DFT results

crystal & space group & theory & volume per atom [Å³ per atom] \\
\hline
Mn$_{2}$MoO$_{6}$Ti & R3, #146 & r2SCAN+U & 11.1 \\